Computed values

## Sb6STe8 (space group C2/m)
PET-OMat-S+D3(BJ) (machine-learned potential) results
remark: without LO-TO splitting
highest-frequency Γ mode without LO–TO splitting: 170 cm-1